Computed values

[HSE06 ΔSCF on r2SCAN+rVV10 geometries] β-Si3N4(10-10) termination carrying 4.5 NH2 + 4.5 NH per nm², surface N atom (bonded to 2 H and Si, and to Zr of the adsorbate; donating an H bond to N; level with the adsorbate-free surface's top heavy atom; one of 2 alike) beside intact adsorbed ZrCl4, coverage 0.76 per nm² (remark: its lab check passed, but had no case like this): N 1s binding energy (referenced to the vacuum level of the adsorbate-free surface, calibrated to one measured line) = 402.80 eV, ΔBE(N 1s) vs. the substrate peak = 1.40 eV